Within LDA, tetragonal Hf0.5Zr0.5O2 in P42/nmc with La at 6.25% of the cation sites, compensating O vacancies at 1.56% and non-compensating O vacancies at 3.12% of the O sites (relaxed lattice parameters and positions (zero stress), one Hf15Zr15La2O61 SQS, no configurational averaging) (remark: the same calculation in r2SCAN+rVV10 missed its lab check; the tetragonal cell is distorted, and is tetragonal only on average) is found to have an energy referenced to the polar Pca21 structure of 2.0 meV per formula unit. silicon and tin co-doped ZrO2, monoclinic P21/c polymorph, 3.12% and 3.12% of cation sites respectively (relaxed lattice parameters and positions (zero stress), one Zr30SiSnO64 SQS, no configurational averaging) was studied in LDA (remark: not checked against measurements), where its energy referenced to the polar Pca21 structure equals -30.8 meV per formula unit. Sr/Ta co-doped tetragonal ZrO2 (P42/nmc) with 6.25% Sr and 12.5% Ta on the cation sites (relaxed lattice parameters and positions (zero stress), one Zr26Ta4Sr2O64 SQS, no configurational averaging) was studied in r²SCAN (remark: the same calculation in r2SCAN+rVV10 missed its lab check; the tetragonal cell is distorted, and is tetragonal only on average), where its energy referenced to the polar Pca21 structure equals 3.1 meV per formula unit. Within r²SCAN, Y/W co-doped tetragonal Hf0.5Zr0.5O2 (P42/nmc) with 12.5% Y and 6.25% W on the cation sites (relaxed lattice parameters and positions (zero stress), one Hf13Zr13Y4W2O64 SQS, no configurational averaging) (remark: the same calculation in r2SCAN+rVV10 missed its lab check; the tetragonal cell is distorted, and is tetragonal only on average) is found to have an energy referenced to the polar Pca21 structure of -13.3 meV per formula unit. antipolar orthorhombic (Pbca) ZrO2 with Sc on 6.25% of the cation sites, compensating vacancies on 1.56% of the O sites and uncompensated vacancies on 3.12% of the O sites (stress-free, one quasi-random Zr30Sc2O61 cell) was studied in r²SCAN (remark: not checked against measurements), where its energy referenced to the polar Pca21 structure equals -6.3 meV per formula unit. Within HSE06 on r2SCAN+rVV10 geometries, antipolar orthorhombic (Pbca) HfO2 with Al on 12.5% of the cation sites, Si on 6.25% of the cation sites and compensating vacancies on 3.12% of the O sites (stress-free, one quasi-random Hf26Al4Si2O62 cell) (remark: not checked against measurements) is found to have an energy referenced to the polar Pca21 structure of -6.7 meV per formula unit. La/V co-doped orthorhombic Pbcn HfO2 with 3.12% La and 3.12% V on the cation sites (relaxed lattice parameters and positions (zero stress), one Hf30LaVO64 SQS, no configurational averaging) was studied in r2SCAN+rVV10 (remark: not checked against measurements), where its energy referenced to the polar Pca21 structure equals 44.1 meV per formula unit. Within HSE06 on r2SCAN+rVV10 geometries, monoclinic (P21/c) ZrO2 with V on 3.12% of the cation sites and N on 1.56% of the anion sites (stress-free, one quasi-random Zr31VO63N cell) (remark: not checked against measurements) is found to have an energy referenced to the polar Pca21 structure of -59.9 meV per formula unit.